compound  case  method  remark  (0/2−) level's depth below the conduction band minimum [eV]
interstitial O in amorphous InGaZnO₄ (cooling rate of 270 × 10¹² K/s)  peroxide configuration when the defect charge is 0, one O coordinated by two Zn (1.94, 1.98 Å), the other by Zn (1.93 Å) and In (2.15 Å)  r²SCAN  a learned potential made the glass; not checked against measurements, and a related check on crystals missed; the RPA puts such levels lower in energy; one site in one model  0.58